Simulation summary

- lutetium silver silicide (LuAgSi) [P-62m, no. 189], +2.25% [1-100]/[11-20] shear strain: GGA-PBEsol density of states within about 0.2 eV of the Fermi level 0.153 states/eV per atom, energy relative to the unstrained cell 1.848 meV/atom, shear stress 1.428 GPa
- RbIrAsO6 [P312, no. 149]: GGA-PBEsol density of states within about 0.2 eV of the Fermi level 0.523 states/eV per atom, spin polarisation near the Fermi level 43.90 %, largest spin moment on one atom 0.551 μB